formula & symmetry & functional & result \\
\hline
Ba$_5$Ga$_5$Sn & P-6m2, #187 & r2SCAN & energy of formation -0.60 eV per atom \\
BeClF & Cmc21 & r2SCAN & energy of formation -2.57 eV per atom \\
KNaO & P4/nmm, #129 & r2SCAN & calculated band gap 3.09 eV \\
Co$_2$S$_7$ & P2$_1$/m, #11 & r2SCAN+rVV10 & energy of formation -0.34 eV per atom \\
SrFeSi$_2$O$_6$ & I4/m, #87 & r2SCAN+U & net moment 0.00 μB per atom \\
KTiIO6 & P312 & PBE & density 3.59 g/cm³; energy above competing phases 26 meV/atom; cohesive energy 4.42 eV/atom \\
HfTiCu & Cmcm, #63 & PBE & energy of formation -0.07 eV per atom \\
Mg$_2$Pt$_2$Pb & P4/mbm, #127 & r2SCAN & density 11.66 g/cm³; energy above competing phases 135 meV/atom; cohesive energy 4.11 eV/atom; states at Fermi level 0.35 per eV per atom \\
Sc$_3$Ni$_3$AsP$_2$ & P-62m, #189 & PBE & energy of formation -1.12 eV per atom \\
BaAu$_2$Te$_2$ & Pnma, #62 & r2SCAN+rVV10 & density 9.06 g/cm³; energy above competing phases 49 meV/atom; cohesive energy 3.80 eV/atom \\
LiBa & Pm-3m, #221 & r2SCAN & energy of formation 0.02 eV per atom \\
ZrCoAl$_5$ & P4/mmm, #123 & r2SCAN & volume 15.9 Å³ per atom \\
BaAlF$_5$ & Immm, #71 & r2SCAN & net moment 0.00 μB per atom \\
MgAgSb & Cmcm, #63 & r2SCAN & net moment 0.00 μB per atom \\
CsCuHgTe$_2$ & I-4m2, #119 & r2SCAN & density 6.66 g/cm³; cohesive energy 2.39 eV/atom \\
CaB$_2$O$_4$ & Ama2, #40 & PBE & net moment 0.00 μB per atom \\